Calculated properties

Cr₆Se₂S₇ [Cc, monoclinic] by r2SCAN+rVV10 → largest local moment 2.91 Bohr magnetons, saturation magnetisation μ_0M_s 0.80 T, magnitude of the spin polarisation P at the Fermi energy 100 %, energy change from FM to the most stable non-FM ordering 5 meV per magnetic atom
ZrRu₂O₆ [P4₂/mnm, tetragonal] by r2SCAN → enthalpy of formation -1.95 eV per atom
Mg₄In₂O₇ [P1̄, triclinic] by r2SCAN → volume 10.8 A^3/atom
TiSbO2 [Pm] by r2SCAN+U+rVV10 → density 5.24 g cm⁻³, E_hull (compound itself excluded from the hull) 231 meV per atom, N(E_F) 0.09 per eV per atom
BaSr2O3 [P-3m1], (10-13) surface by r2SCAN → surface formation energy 0.65 J m-2
Cs₄Mn₃(AsF₆)F₉ [Cmcm, orthorhombic] by r2SCAN+U → volume 19.1 A^3/atom
Sr₄TaP [F4̄3m, cubic] by r2SCAN → density 4.40 g cm⁻³, E_hull (compound itself excluded from the hull) 283 meV per atom, cohesion energy 3.34 eV per atom, N(E_F) 0.34 per eV per atom
Ni₁₆O₃₁F [P3m1, trigonal] by r2SCAN → volume 10.3 A^3/atom
ZnTiN₂ [Cm, monoclinic] by r2SCAN → total magnetic moment per atom 0.00 μB per atom
Cs₃AuPb₂Sn₂ [Pmmn, orthorhombic] by r2SCAN+rVV10 → calculated direct band gap 0.93 eV
Zr₃AlB₈ [P6/mmm, hexagonal] by r2SCAN → volume 9.9 A^3/atom
SrLaFeReO6 [P4/mmm] by the RPA on the spins' coupling (on r2SCAN+U's orbitals) → FM stabilisation energy in the random-phase approximation (RPA) -379 meV per magnetic atom
WFeSi [Pnma, orthorhombic], double counting: fixed, bands: pbesol, kelvin: 600 by PBEsol+DMFT at 600 K with a fixed double counting, paramagnetic → paramagnetic DMFT band gap 0.0 eV, DMFT mass enhancement 1.70, linear specific-heat coefficient γ (DMFT, per f.u.) 9.0 mJ/(mol K²), max. long-lived local moment m_z (DMFT, PM phase) 0.60 Bohr magnetons, maximum DMFT instantaneous local moment √⟨m_z²⟩ 1.81 Bohr magnetons
Mg₄V₇Tc₅O₂₄ [R3, rhombohedral], (011̄2) surface by r2SCAN → surface formation energy 1.51 J m-2
MgSi₃ [R3̄m, rhombohedral] by r2SCAN → calculated E_gap 0.00 eV
CoTeO₄ [P2₁/c, monoclinic] by r2SCAN → volume 11.1 A^3/atom
BaS2 [I4/mcm], element: Ba by r2SCAN, harmonic → 1D u_rms(Ba) at 298 K (r2SCAN) 0.108 angstrom
CuNi₄O₅ [I4/m, tetragonal] by r2SCAN+U → density 6.81 g cm⁻³, E_hull (compound itself excluded from the hull) 50 meV per atom
Nb₇Ge₃ [P2₁/m, monoclinic] by r2SCAN → enthalpy of formation -0.45 eV per atom
BiNbO₃ [P2₁, monoclinic] by r2SCAN+rVV10 → density 7.26 g cm⁻³, E_hull (compound itself excluded from the hull) 106 meV per atom, cohesion energy 5.78 eV per atom
Ti₃Ta₇V₂Cr₁₈ [R3m, rhombohedral] by r2SCAN → enthalpy of formation 0.02 eV per atom
HfIr₃B₂ [P6/mmm, hexagonal] by r2SCAN → total magnetic moment per atom 0.00 μB per atom
Nb₂VO₃ [P4/mmm, tetragonal] by r2SCAN → largest local moment 1.30 Bohr magnetons, saturation magnetisation μ_0M_s 0.00 T, magnitude of the spin polarisation P at the Fermi energy 0.00 %, energy change from FM to the most stable non-FM ordering -4 meV per magnetic atom
RbPO₃ [Cmcm, orthorhombic], (110) surface by r2SCAN → E_vac − E_VBM 6.57 eV